DFT results

## AgCuSb [#139]
DFT (r2SCAN) results
width of the hyperbolic region: 0.00 eV
mean imaginary part of the interband dielectric function from 800 to 2500 nm: 32

## Pd2Mg3Y2 [#12]
DFT (r2SCAN) results
width of the hyperbolic region: 0.00 eV
mean imaginary part of the interband dielectric function from 800 to 2500 nm: 42

## GaPt2La [#194]
DFT (r2SCAN) results
width of the hyperbolic region: 0.00 eV
mean imaginary part of the interband dielectric function from 800 to 2500 nm: 38

## BiGa4In [#191]
DFT (r2SCAN) results
width of the hyperbolic region: 0.00 eV
mean imaginary part of the interband dielectric function from 800 to 2500 nm: 66

## PtRu2Y3 [#123]
DFT (r2SCAN) results
width of the hyperbolic region: 0.00 eV
mean imaginary part of the interband dielectric function from 800 to 2500 nm: 35

## SrCa2Al4 [Immm]
DFT (r2SCAN) results
width of the hyperbolic region: 0.19 eV
mean imaginary part of the interband dielectric function from 800 to 2500 nm: 17

## Ga4Sr3 [#71]
DFT (r2SCAN) results
width of the hyperbolic region: 0.00 eV
mean imaginary part of the interband dielectric function from 800 to 2500 nm: 19

## BiSnSb2 [#166]
r2SCAN+rVV10 results
width of the hyperbolic region: 0.00 eV
mean imaginary part of the interband dielectric function from 800 to 2500 nm: 95

## ZrHfCO [#160]
DFT (r2SCAN) results
width of the hyperbolic region: 0.73 eV
mean imaginary part of the interband dielectric function from 800 to 2500 nm: 22

## Pd9Sc2Sr [#166]
DFT (r2SCAN) results
width of the hyperbolic region: 0.00 eV
mean imaginary part of the interband dielectric function from 800 to 2500 nm: 42

## Al5Ag5LaBa [#47]
DFT (r2SCAN) results
width of the hyperbolic region: 0.00 eV
mean imaginary part of the interband dielectric function from 800 to 2500 nm: 21

## Ga5Pt2La [#71]
DFT (r2SCAN) results
width of the hyperbolic region: 0.00 eV
mean imaginary part of the interband dielectric function from 800 to 2500 nm: 32